Calculated properties

formula & system & theory & remark & Zn 1s binding energy shift without final-state effects, relative to the Zn average in the defect-free film [eV] & change in the atom's initial-state Zn 1s binding energy on introducing the defect [eV] \\
\hline
amorphous InGaZnO$_{4}$ & Zn atom (bonded to 5 O; 3.05 Å from the defect) at interstitial H (charge -1; as H on metal; nearest metals Zn at 1.7 Å, In at 1.8 Å, Ga at 2.9 Å, Zn at 3.0 Å and In at 3.2 Å) & r2SCAN & not checked against measurements; a learned potential made the glass; usually not the lowest form at this charge; includes a lasting rearrangement of the glass; without the cell's charged background, about 0.2 eV higher per unit of positive charge; with the core hole its sign may differ & -0.24 & -0.26 \\